Simulation summary

Calculations on a neutral tellurium-on-selenium antisite defect (TeSe) (site 2 of 5) in In<sub>4</sub>Ga<sub>4</sub>Se<sub>5</sub>Te<sub>3</sub> [Pm, monoclinic] (32-atom cell, from the pure elements) with PET-OMat-S+D3(BJ) (machine-learned potential) yield a defect formation energy of 0.45 eV.
With MS-PBEl, we obtain for a neutral S-on-In antisite in Sc4InC2S [P-6m2] (32-atom cell, from the pure elements) (remark: doubtful: it includes the strain energy of another functional's geometry) a defect formation energy of -0.86 eV.
Calculations on a neutral gallium-on-magnesium antisite defect (GaMg) in Mg<sub>3</sub>Y<sub>3</sub>PdGa<sub>2</sub> [P31m, trigonal] (27-atom cell, from the pure elements) with rMS-RPBEl (remark: doubtful: it includes the strain energy of another functional's geometry) yield a defect formation energy of -0.77 eV.
With HSE06, we obtain for a neutral molybdenum vacancy (VMo) (site 2 of 3) in Mo<sub>3</sub>Rh<sub>5</sub> [Amm2, orthorhombic] (32-atom cell, Mo-rich) (remark: doubtful: it includes the strain energy of another functional's geometry) a defect formation energy of 2.29 eV.
With PBEsol, we obtain for a neutral Rh-on-P antisite (site 2 of 2) in RhAsP [P1] (36-atom cell, from the pure elements) a defect formation energy of 2.69 eV.
With MS-PBEl, we obtain for a neutral Ge-on-Hf antisite (site 2 of 2) in Hf3GeO8 [P2/m] (24-atom cell, from the pure elements) (remark: doubtful: it includes the strain energy of another functional's geometry) a defect formation energy of 6.30 eV.
With PBEsol, we obtain for a neutral antimony-on-boron antisite defect (SbB) in GaBPSb [P3m1, trigonal] (36-atom cell, from the pure elements) a defect formation energy of 2.57 eV.
With PBEsol, we obtain for a neutral astatine vacancy (VAt) in Cs<sub>2</sub>NaLuAt<sub>6</sub> [Fm-3m, cubic] (30-atom cell, from the pure elements) a defect formation energy of 2.90 eV.